Computed values

ilmenite-type nickel titanium oxide, Si_Ti center, 1/8 substitution | r2SCAN meta-GGA (remark: not the ground state) | substitution energy 2.0 eV
Fe2Al3Si [Fd-3m, No. 227], Ga_Al center, 1/12 substitution | r2SCAN meta-GGA | substitution energy 0.5 eV
Ba2LaRuO6 [P-1], Rb substituting for Ba, 1 in 6 | r2SCAN meta-GGA (remark: not the ground state) | substitution energy 3.8 eV
BiTaO4 (bismuth orthotantalate) [P-1, No. 2], Fe_Ta center (site 1 of 2), 1/4 substitution | WC (remark: doubtful: it includes the strain energy of another functional's geometry) | substitution energy 7.1 eV